r²SCAN+U predicts that the (001) facet of fenaksite (KNaFeSi4O10) (outermost layer O, subsurface O and NaFe) has a tensile surface stress τ averaged over in-plane directions of -0.8 N/m.
r2SCAN predicts that the (001) facet of monoclinic Ge1 Pt3 in C2/m (outermost layer a half layer of Pt, subsurface Ge) has a tensile surface stress τ averaged over in-plane directions of 1.7 N/m.
r2SCAN gives the (211) facet of tetragonal Ga1 Th2 in I4/mcm (outermost layer Ga, subsurface Th) a tensile surface stress τ averaged over in-plane directions of 1.3 N/m.
r2SCAN predicts that the (001) facet of tetragonal Si3 Sr5 in I4/mcm (outermost layer a half layer of Si, subsurface 2 Sr) has a tensile surface stress τ averaged over in-plane directions of -0.7 N/m.
r2SCAN gives the (101) facet of tetragonal Co1 Pt4 in I4/mmm (outermost layer a half layer of Co, subsurface Pt) a tensile surface stress τ averaged over in-plane directions of 3.2 N/m.
r2SCAN predicts that the (010) facet of orthorhombic B2 Cs1 Nb1 O6 in Pmn21 (outermost layer O, subsurface Cs and Nb) has a tensile surface stress τ averaged over in-plane directions of 0.6 N/m.
r2SCAN gives the (100) surface of Ba2TiNbO6 in Fm-3m (ending in half a plane of Ba2O2 over TiNbO4) a tensile surface stress τ averaged over in-plane directions of 2.4 N/m.
r2SCAN predicts that the (100) facet of tetragonal Ag1 Cu7 in P4/mmm (outermost layer a half layer of Cu, subsurface Cu3Ag) has a tensile surface stress τ averaged over in-plane directions of 1.4 N/m.
r2SCAN predicts that the (110) facet of tetragonal Al8 Ce1 Cr4 in I4/mmm (outermost layer a half layer of Cr, subsurface 2 Al) has a tensile surface stress τ averaged over in-plane directions of 1.0 N/m.
r2SCAN gives the (100) facet of orthorhombic Al2 Ca3 Ga3 in Cmcm (outermost layer Al2 Ca3 Ga3, subsurface Al2 Ca3 Ga3) a tensile surface stress τ averaged over in-plane directions of 0.8 N/m.
r2SCAN gives the (10-11) facet of C40 titanium disilicide in P6222 (outermost layer a half layer of Si, subsurface Si) a tensile surface stress τ averaged over in-plane directions of 1.4 N/m.
r2SCAN predicts that the (101) facet of orthorhombic Co1 Ga1 Pr1 in Pnma (outermost layer Pr, subsurface Ga) has a tensile surface stress τ averaged over in-plane directions of 1.9 N/m.
r2SCAN gives the (110) facet of tetragonal Au3 Sb2 Sn1 in I4/mmm (outermost layer Au3 Sb2 Sn1, subsurface Au3 Sb2 Sn1) a tensile surface stress τ averaged over in-plane directions of 1.0 N/m.
r2SCAN gives the (001) facet of monoclinic Ni1 Sc2 Si2 in C2/m (outermost layer Sc, subsurface Si) a tensile surface stress τ averaged over in-plane directions of 2.1 N/m.
r2SCAN predicts that the (011) surface of Zr6Zn5Ga in Immm (ending in half a plane of Zn over Zr, Zn, Zr, Zn, Zr and Ga) has a tensile surface stress τ averaged over in-plane directions of 1.6 N/m.
r2SCAN gives the (101) facet of tetragonal Ba1 O12 Sr3 Ti4 in P4/mmm (outermost layer a half layer of SrO, subsurface TiO2, SrO, TiO2 and BaO) a tensile surface stress τ averaged over in-plane directions of 0.5 N/m.
r2SCAN predicts that the (101) facet of tetragonal Al5 Co4 Mn1 in P4/mmm (outermost layer CoAl, subsurface CoAl and MnAl) has a tensile surface stress τ averaged over in-plane directions of 1.7 N/m.
r2SCAN predicts that the (131) facet of monoclinic C2 Ta1 Zr2 in C2/c (outermost layer Ta, subsurface Zr4C4) has a tensile surface stress τ averaged over in-plane directions of 3.0 N/m.
r2SCAN gives the (100) surface of BaPdF4 in I4/mcm (ending in 2 F over BaPd) a tensile surface stress τ averaged over in-plane directions of 0.1 N/m.
r2SCAN predicts that the (011) facet of orthorhombic C1 N4 Ti5 in Immm (outermost layer a half layer of Ti, subsurface N, Ti, N, Ti and C) has a tensile surface stress τ averaged over in-plane directions of 0.8 N/m.
r2SCAN predicts that the (110) surface of FeSnRuO6 in P42nm (ending in O (out of 3 O) over 2 O (out of 3 O) and Fe2Sn2Ru2O6) has a tensile surface stress τ averaged over in-plane directions of 0.6 N/m.
r²SCAN+rVV10 gives the (110) surface of KInTe2 in I4/mcm (ending in half a plane of K over Te) a tensile surface stress τ averaged over in-plane directions of 0.1 N/m.
r2SCAN predicts that the (11-1) surface of Fe6Ga5 in C2/m (ending in half a plane of Fe over Ga) has a tensile surface stress τ averaged over in-plane directions of 2.1 N/m.
r2SCAN gives the (100) facet of cubic Ga1 Pd1 Ru1 Sc1 in F-43m (outermost layer a half layer of RuPd, subsurface ScGa) a tensile surface stress τ averaged over in-plane directions of 2.1 N/m.